| crystal | space group | case | method | remark | result |
|---|---|---|---|---|---|
| CaAg2GeSi | I4mm | neutral Si vacancy, 25-atom cell, from the pure elements | PET-OMat-S (machine-learned potential) | - | ΔE_f 0.91 eV |
| Tl3CO3F | P63/m | Hg at the Tl position, 1 in 12 | WC | doubtful | total spin magnetic moment of the cell 0.497 μB; highest spin moment of any atom 0.124 μB |
| La2Ru2SnSi | P4mm | - | PBEsol | - | cell volume per atom 22.5 Å^3/atom |
| CoV(10-10) slab | P63/mmc | 12.2 Å film | PBEsol | - | magnetic moment 0.22 μB per atom |
| AgAl | R-3m | Cd at the Al position (next to 3 Ag and 9 Al), 1 in 16 | SevenNet-0 (machine-learned potential) | - | ΔE_sub 0.21 eV |
| Nb3IrPt2(101) slab | P4/mmm | 8.2 Å film | BLYP | - | work function 3.89 eV |
| Sc4As3Se | Pm-3m | - | r²SCAN | - | length of lattice vector a 5.466 angstrom; ρ 4.918 g cm⁻³; mean NN distance 2.733 angstrom; average nearest-neighbor distance around As (CN = 6) 2.733 angstrom |
| wolframite-type MgMoO4 | - | Ag at the Mg position, 1 in 4 | DD-r2SCANH | - | total spin magnetic moment of the cell 1 μB; highest spin moment of any atom 0.562 μB |
| Ag2SiTe3(010) slab | Cmc21 | 3.8 Å film | HSE12s | - | electron affinity 3.67 eV |
| Y3ZrO | R-3m | W at the Zr position, 1 in 7 | r2SCAN+D3(BJ)-ATM | doubtful: it includes the strain energy of another functional's geometry | ΔE_sub 1.31 eV |
| AlGa5Te6 | Cm | - | r2SCAN+rVV10 | - | cell volume per atom 30.6 Å^3/atom |
| Zr2IrPtSi2 | Pmn21 | neutral Pt antisite on the Si site (next to 3 Ir, 1 Pt and 5 Zr), 24-atom cell | r²SCAN | doubtful: the result may have an error that comes from the set-up or the analysis | mean radial shift ⟨Δr⟩ of the defect's first neighbours (negative if inward) 0.044 angstrom |